AgGe2H6K (Pm) was studied in DFT (LDA) (remark: doubtful: it relaxed to a cell whose proportions differ from the given one's by over 8%), where its orientationally averaged effective hole mass (harmonic average) equals 0.523 m0.

alpha-O (at 1.5 GPa) was studied in DFT (LDA) (remark: doubtful), where its orientationally averaged effective hole mass (harmonic average) equals 4.052 m0.

Tl3SeO4F (I4/mcm) was studied in DFT (LDA), where its orientationally averaged effective hole mass (harmonic average) equals 0.791 m0.

Within DFT (LDA), ClHSTi (R3m) ((0001) biaxial strain, ε = -1.6%) is found to have an orientationally averaged effective hole mass (harmonic average) of 1.075 m0, a strain energy per atom of 6.159 meV/atom and a mean in-plane stress (negative in compression) of -4.471 GPa.

Within DFT-r2SCAN, BaGa2Se4 (Cccm) (+2.25% biaxial strain in the (010) plane, other dimensions held) is found to have an orientationally averaged effective hole mass (harmonic average) of 0.651 m0, a strain energy per atom of 6.725 meV/atom and a mean in-plane stress (negative in compression) of 1.609 GPa.

CsH3Cd2S2O10 (C2/m) was studied in AM05, where its orientationally averaged effective hole mass (harmonic average) equals 2.422 m0.

Br6K2Pt (P4/mnc) ((001) biaxial strain, ε = +0.75%) was studied in DFT-PBEsol (remark: doubtful), where its orientationally averaged effective hole mass (harmonic average) equals 1.105 m0.

Within r2SCAN+rVV10, Br2Cl4KNiSb (C2) is found to have an orientationally averaged effective hole mass (harmonic average) of 2.502 m0 and a largest single-site spin moment (m_max) of 1.606 Bohr magnetons.

Within DFT-PBEsol, Be4CdTe5 (P3m1) is found to have an orientationally averaged effective hole mass (harmonic average) of 0.417 m0.

SeSn2Te (Pmn2_1) (+2.4% uniaxial deformation along [100], cell otherwise fixed) was studied in DFT (LDA), where its orientationally averaged effective hole mass (harmonic average) equals 0.357 m0.

Within TASK, Ne (Im-3m) (+3% equibiaxial strain in (001), other strain components zero) (remark: doubtful) is found to have an orientationally averaged effective hole mass (harmonic average) of 7.776 m0.

Within rSCAN, O6PbTa2 (P-31m) is found to have an orientationally averaged effective hole mass (harmonic average) of 0.654 m0.

BaCsH3 (Pm-3m) was studied in LAK, where its orientationally averaged effective hole mass (harmonic average) equals 0.784 m0.

Cu2HgHfS3Se (Cm) was studied in DFT-r2SCAN (remark: doubtful), where its orientationally averaged effective hole mass (harmonic average) equals 0.688 m0.

Be2STe (I-42d) was studied in TASK, where its orientationally averaged effective hole mass (harmonic average) equals 0.567 m0.

Mg2C3 (Pnnm) (at 12 GPa) was studied in DFT-r2SCAN, where its orientationally averaged effective hole mass (harmonic average) equals 1.155 m0 and its median optical transition energy E_med equals 5.253 eV.